r2SCAN predicts that Ta6CrGa2 [P-62m] has a Vzz at the Cr nucleus of 5.44 ×10²¹ V/m², a chromium electric field gradient (EFG) asymmetry parameter of 0.00, a magnitude of the Cr quadrupole coupling constant of 19.7 MHz, a highest-frequency Cr NQR line of 9.86 MHz, a Vzz at the Ga nucleus of 7.52 ×10²¹ V/m² and a gallium electric field gradient (EFG) asymmetry parameter of 0.00.
r²SCAN+rVV10 predicts that C30H30N2O16Tm2 [P-1] has a Vzz at the N nucleus of -7.21 ×10²¹ V/m², a nitrogen electric field gradient (EFG) asymmetry parameter of 0.11, a magnitude of the N quadrupole coupling constant of 3.56 MHz and a highest-frequency N NQR line of 2.77 MHz.
r2SCAN gives Ca4Cu3Zn2P5 [P63/mmc] a Vzz at the Zn nucleus of 1.66 ×10²¹ V/m², a zinc electric field gradient (EFG) asymmetry parameter of 0.00, a magnitude of the Zn quadrupole coupling constant of 4.90 MHz and a highest-frequency Zn NQR line of 1.47 MHz.
r2SCAN predicts that Rh5Zn2SnB2 [P4/mbm] has a Vzz at the Zn nucleus of 1.43 ×10²¹ V/m², a zinc electric field gradient (EFG) asymmetry parameter of 0.79, a magnitude of the Zn quadrupole coupling constant of 4.22 MHz, a highest-frequency Zn NQR line of 1.16 MHz, a Vzz at the Sn nucleus of 11.2 ×10²¹ V/m² and a tin electric field gradient (EFG) asymmetry parameter of 0.00.
r2SCAN gives the Ca-Rh-Ga compound Ca2RhGa2 [C2/m] a Vzz at the Rh nucleus of -3.31 ×10²¹ V/m² and a rhodium electric field gradient (EFG) asymmetry parameter of 0.79.
r2SCAN predicts that Zr2TiNiPd3As4 [Pm] has a Vzz at the Ti nucleus of -3.02 ×10²¹ V/m², a titanium electric field gradient (EFG) asymmetry parameter of 0.94, a magnitude of the Ti quadrupole coupling constant of 18.0 MHz, a highest-frequency Ti NQR line of 3.49 MHz, a Vzz at the Ni nucleus of 0.56 ×10²¹ V/m² and a nickel electric field gradient (EFG) asymmetry parameter of 0.91.
r2SCAN gives the Pd-Pt-Bi compound Pd8Pt2Bi [C2/m] a Vzz at the Bi nucleus of -3.46 ×10²¹ V/m², a bismuth electric field gradient (EFG) asymmetry parameter of 0.36, a magnitude of the Bi quadrupole coupling constant of 35.3 MHz and a highest-frequency Bi NQR line of 5.81 MHz.
r²SCAN+U predicts that LaZnFeSnO6 [Pc] has a Vzz at the La nucleus of -12.5 ×10²¹ V/m², a lanthanum electric field gradient (EFG) asymmetry parameter of 0.95, a magnitude of the La quadrupole coupling constant of 62.1 MHz, a highest-frequency La NQR line of 12.0 MHz, a Vzz at the Zn nucleus of 9.35 ×10²¹ V/m² and a zinc electric field gradient (EFG) asymmetry parameter of 0.63.
r2SCAN gives the Nb-Co-Rh compound NbCoRh2 [P4/mmm] a Vzz at the Nb nucleus of 0.71 ×10²¹ V/m², a niobium electric field gradient (EFG) asymmetry parameter of 0.97, a magnitude of the Nb quadrupole coupling constant of 5.48 MHz, a highest-frequency Nb NQR line of 0.841 MHz, a Vzz at the Co nucleus of -4.04 ×10²¹ V/m² and a cobalt electric field gradient (EFG) asymmetry parameter of 0.12.
r2SCAN predicts that Mg5Ag12Al2 [C2/m] has a Vzz at the Al nucleus of -0.62 ×10²¹ V/m², an aluminum electric field gradient (EFG) asymmetry parameter of 0.49, a magnitude of the Al quadrupole coupling constant of 2.19 MHz and a highest-frequency Al NQR line of 0.630 MHz.
r²SCAN+rVV10 gives SrPt3Bi3 [P63/m] a Vzz at the Sr nucleus of 0.09 ×10²¹ V/m², a strontium electric field gradient (EFG) asymmetry parameter of 0.00, a magnitude of the Sr quadrupole coupling constant of 0.680 MHz, a highest-frequency Sr NQR line of 0.113 MHz, a Vzz at the Bi nucleus of -20.3 ×10²¹ V/m² and a bismuth electric field gradient (EFG) asymmetry parameter of 0.05.
r2SCAN predicts that Li4BiSc3S8 (lithium bismuth scandium sulfide) [R-3m] has a Vzz at the Bi nucleus of -2.52 ×10²¹ V/m², a bismuth electric field gradient (EFG) asymmetry parameter of 0.00, a magnitude of the Bi quadrupole coupling constant of 25.7 MHz, a highest-frequency Bi NQR line of 4.28 MHz, a Vzz at the Sc nucleus of -0.60 ×10²¹ V/m² and a scandium electric field gradient (EFG) asymmetry parameter of 0.66.